Calculations on one Ar atom in amorphous Al3O3N (at one cell's bottleneck, in a ring of 7 Al, 2 N and 5 O atoms, centred 0.81 Å from the nearest atom of the undisturbed glass, closest contact Ar to Al 2.39 Å) with r²SCAN+rVV10 (remark: not checked against measurements; a learned potential made the glass; bonds of the glass change; a lower path may be missing) yield a percolation barrier for permeation through the glass, measured from the free gas of 5.53 eV, a migration energy Em (deepest site to the peak of the lowest-barrier path across the glass) of 4.56 eV and a permeation-barrier zero-point correction ΔE_ZPE of 0.03 eV.
With rev-vdW-DF2, we obtain for a parallel bilayer of HfS2 on ZrS2 in AbC AbC stacking (sites lettered from the bottom, anions in capitals, strained to a common lattice) (remark: not checked against measurements; sensitive to the choice of valence shells) an interlayer spacing d (between the facing atomic planes) of 2.926 Å.
With r²SCAN+rVV10, we obtain for polar orthorhombic Hf0.5Zr0.5O2 (space group 29) with cation-site Dy at 12.5% and compensating O vacancies on 3.12% of the O sublattice (fully relaxed Hf14Zr14Dy4O62 supercell, one special quasi-random structure) a ⟨ε^S⟩, static relative permittivity of 24.1, an ε11^S (static, a = long axis) of 20.5, an ε22^S (static) of 24.1 and a static relative permittivity εr along the polar c-axis at constant strain of 27.8.
Calculations on the gas-phase ion-pair formation e⁻ + ZnEt(NHtBu) → ZnEt⁻ + NHtBu⁺ (rearranged) + e⁻ with B2GP-PLYP-D3(BJ)//ωB97X-D3(BJ) (remark: not checked against measurements) yield an Eth (thermochemical, 0 K) of 7.52 eV.
With LAK ΔSCF on r²SCAN geometries, we obtain for an O atom (of a hydroxyl; neighbours In at 2.08 Å (which has 5 O), In at 2.20 Å (6 O), In at 2.58 Å (7 O); H at 0.990 Å; 0.99 Å from the defect) at interstitial H (charge -1; as a hydroxyl; nearest metals In at 2.6 Å, In at 2.7 Å, In at 2.7 Å, In at 2.8 Å and In at 2.9 Å) in a-InGaZnO (In:Ga:Zn = 10:1:1) (remark: a learned potential made the glass; it may ionize in a larger cell; metals trap two of the electrons, and in HSE06 such forms are almost never as stable as charge +1; without the cell's charged background, about 0.2 eV higher per unit of positive charge) a XPS chemical shift ΔEb of the O 1s level relative to its mean in the defect-free film of 0.53 eV.
Calculations on hydrogen interstitial (H_i) in a-In-Ga-Zn-O with In:Ga:Zn = 1:3:2 (simulation cell of 168 atoms, sample ID 6) with HISS + transition-state theory with r²SCAN prefactors (remark: a learned potential made the glass; the activation energy is too high, to judge by measurements) yield an Arrhenius activation energy of the defect diffusivity (q = +1, 100–400 °C) of 1.15 eV and a log₁₀(D₀ / cm² s⁻¹) for charge state +1, 100–400 °C of -0.9.
Calculations on BHOC(CF3)(CHC(CF3)(O))(a) → BOC(CF3)(CHC(CF3)(O))(a) + H(a) on iridium(211) with r²SCAN+rVV10//rev-vdW-DF2 (remark: the same calculation in rev-vdW-DF2 missed its lab check) yield a forward barrier Ea,fwd, referenced to the adsorbed reactant of 0.59 eV.
With HSE06 on r²SCAN geometries, we obtain for an O atom (bonded to 3 In and 1 Zn; 2.47 Å from the defect) at interstitial H (charge -1; as a hydroxyl; nearest metals Zn at 2.4 Å, In at 2.5 Å, Zn at 2.6 Å, In at 2.6 Å and Zn at 2.8 Å) in amorphous indium zinc oxide with an atomic In:Zn ratio of 1:3 (remark: such values missed their lab check; a learned potential made the glass; metals trap two of the electrons, and in HSE06 such forms are almost never as stable as charge +1; includes a lasting rearrangement of the glass) a ¹⁷O NMR quadrupolar coupling parameter C_Q of 1.31 MHz.
Calculations on the Fe_{i} defect in wurtzite GaN (charge +3, spin 5/2, about C3v symmetry, nucleus: Ga with 4 N at 1.84 to 2.15 Å and 1 Fe at 2.43 Å, 2.43 Å from the atom with the most spin, mean of 3 alike) with HSE06 (remark: the isotropic part lacks core polarization) yield a ⁶⁹Ga isotropic hyperfine coupling of -20.3 MHz and an axial hyperfine coupling constant b of ⁶⁹Ga (with A∥ = a + 2b) of -0.46 MHz.
Calculations on the gas-phase ion-pair formation e⁻ + AlMe(SMe) → AlMe⁺ + SMe⁻ + e⁻ with B2GP-PLYP-D3(BJ)//ωB97X-D3(BJ) (remark: not checked against measurements) yield an Eth (thermochemical, 0 K) of 8.30 eV.
With LDA, we obtain for a perovskite SrTiO3 supercell of 8 formula units with 1 Sr replaced by Bi and another 1 by Li (lowest arrangement found, stress-free, space group Pmm2, pseudocubic axes a ≤ b ≤ c) (remark: not checked against measurements; its symmetry isn't settled) a lattice parameter a of 3.832 Å, a b-axis length of 3.856 Å, a lattice parameter c of 3.891 Å, a Vf.u. of 57.49 Å³ and a ⟨B–X–B⟩ angle (B = octahedral cation, X = bridging anion) of 167.0 degrees.
With RPBE ΔSCF on r²SCAN+rVV10 geometries, we obtain for an F atom (bonded to 3 Ru of the surface) of reacted SF4 (split into F3S (on Ru) and F (on Ru)) on bare Ru(0001) slab (surface coverage 0.99 nm⁻²) (remark: not checked against measurements; other products may be lower) a F 1s XPS chemical shift (work function of the adsorbate-free surface added) from the average of the chemically distinct F atoms bonded to S in gas-phase SF4 of -5.72 eV.